Calculated properties

Q: What does r2SCAN meta-GGA give for rhombohedral SrCu4As2 (R-3m, #166)?
A: The interband ε2 (0.5 eV) is 11, the interband ε2 (0.75 eV) is 4.1, the interband ε2 (1 eV) is 3.9, the interband ε2 (1.25 eV) is 5.9, the interband ε2 (1.5 eV) is 16 and the interband ε2 (2 eV) is 19.

Task: estimate the r2SCAN meta-GGA result for orthorhombic TlCaZrF7 (Cmcm, #63).
Answer: electron mass (along a) 0.87 m_e, electron mass (along c) 1.2 m_e and electron mass (along b) 2.8 m_e

Q: What does r2SCAN meta-GGA give for KCaSiO3(OH) (P21)?
A: The electrons per atom (filled shells, O 2p) is 5.2 and the band centre from the valence band top (filled shells, O 2p) is -2.11 eV.

Q: What does r2SCAN meta-GGA give for monoclinic CrTiVS4 (Cm, #8)?
A: The field gradient Vzz (Cr) is -1.24 ×10²¹ V/m², the field gradient's asymmetry (Cr) is 0.96, the quadrupole coupling size (Cr) is 4.50 MHz, the highest NQR line (Cr) is 2.57 MHz, the field gradient Vzz (Ti) is -4.90 ×10²¹ V/m² and the field gradient's asymmetry (Ti) is 0.11.

Q: What does r2SCAN meta-GGA give for rhombohedral LiCa2Rh3 (R-3m, #166)?
A: The net moment is 0.19 μB per atom.

Q: What does r2SCAN meta-GGA give for tetragonal Sc4Pb2N (I4/mmm, #139)?
A: The mean Bader basin volume (Sc) is 12.2 Å³, the mean Bader basin volume (Pb) is 41.7 Å³ and the mean Bader basin volume (N) is 14.5 Å³.

Q: What does r2SCAN meta-GGA give for monoclinic VPd8In2 (C2/m, #12)?
A: The states at the Fermi level per eV per atom of its element (V 3d) is 1.39, the states at the Fermi level per eV per atom of its element (Pd 4d) is 0.30, the states at the Fermi level per eV per atom of its element (In 5s) is 0.075 and the states at the Fermi level per eV per atom of its element (In 5p) is 0.29.

Q: What does r2SCAN meta-GGA give for monoclinic AlSn4 (P2/c, #13)?
A: The plasma frequency is 6.25 eV, the rms Fermi velocity is 9.18 ×10⁵ m/s, the resistivity times mean free path is 12.5 ×10⁻¹⁶ Ω m², the lowest plasma frequency is 5.75 eV, the highest plasma frequency is 6.78 eV and the resistivity times mean free path along best axis is 10.7 ×10⁻¹⁶ Ω m².